Computed values

BH2Br adsorbed on W(110) | detailed balance with unit sticking on RPBE//rev-vdW-DF2 (remark: the same calculation in rev-vdW-DF2 missed its lab check on binding energies) | log₁₀ of the desorption rate coefficient in s⁻¹ at 200 °C: -6.9 | log₁₀ of the desorption rate coefficient in s⁻¹ at 300 °C: -2.8 | log₁₀ of the desorption rate coefficient in s⁻¹ at 400 °C: 0.2
elementary step RhCl* + H* ⟶ Rh* + HCl* on Al/Rh-terminated RhAl(110) | harmonic transition-state theory on optB88-vdW//rev-vdW-DF2 (remark: the same calculation in rev-vdW-DF2 missed its lab check on barriers) | lg(kf/s⁻¹) at 200 °C, site-normalised, unit coverages: -1.9 | lg(kf/s⁻¹) at 300 °C, site-normalised, unit coverages: 0.9 | lg(kf/s⁻¹) at 400 °C, site-normalised, unit coverages: 2.9 | log10(k_rev/s⁻¹) at 300 °C, per site at unit coverages: 11.4